Simulation summary

* Ac2NbVO6 (space group R-3): r²SCAN+U shifted to the HSE06 gap refractive index at 589 nm (across c) 2.72, refractive index at 589 nm (along c) 2.56
* ZrCo5Zn7 (space group Imm2): r²SCAN field gradient Vzz (Zr) 4.35 ×10²¹ V/m², field gradient's asymmetry (Zr) 0.30, quadrupole coupling size (Zr) 18.5 MHz, highest NQR line (Zr) 5.46 MHz
* PdVF6 (space group P-1): r²SCAN+U shifted to the HSE06 gap onset of direct absorption at 1 per μm 3.26 eV, theoretical onset above band gap 0.15 eV, onset of direct absorption at 10 per μm 3.29 eV, direct absorption at 589 nm 0.00 per μm, efficiency of an ideal solar cell 0.5 μm thick by direct absorption 2.3 %
* MgZrPtCu (space group F-43m): r²SCAN elastic constant (C11) 176 GPa, elastic constant (C12) 116 GPa, elastic constant (C44) 58.8 GPa
* Sc4CuS2 (space group Cmcm): r²SCAN states at the Fermi level 0.43 per eV per atom
* YPd2 (space group P6/mmm): r²SCAN unscreened plasma energy of free electrons 4.87 eV, least unscreened plasma energy over polarisations 4.16 eV, lowest plasmon 9.04 eV, sunlight absorbed by an opaque piece 46 %, daylight through a 10 nm film 19 %, width of hyperbolic range 0.00 eV
* Zr5As2Te4 (space group R-3m): r²SCAN+rVV10 electrons per atom (filled shells, Te 5s) 1.7, band centre from the Fermi level (filled shells, Te 5s) -11.78 eV, electrons per atom (filled shells, Te 5p) 4.3, band centre from the Fermi level (filled shells, Te 5p) -3.53 eV
* FeRh2Ir8 (space group C2/m): r²SCAN sizes of spin moments (with spin-orbit coupling, Fe) 3.17 μB